Y2Mn2O7 (Fd-3m), (211) surface | r2SCAN+U+rVV10 | surface energy 2.13 J/m2